AgZn2InTe4 (silver zinc indium telluride) (I-42m, No. 121) by r²SCAN+rVV10 → mean atomic volume 30.7 A^3/atom